Computed values

Crystal	Case	Theory	Remark	Classical capture barrier from the configuration-coordinate curves (electron capture at charge -1) [eV]	Marcus capture barrier (electron capture at charge -1) [eV]
baddeleyite-type hafnia	silicon-for-hafnium substitution, spin magnetic moments of 1 and 0 μB in charge states -1 and -2, respectively	r2SCAN	such barriers missed their lab check, and real ones can be far lower	0.13	0.14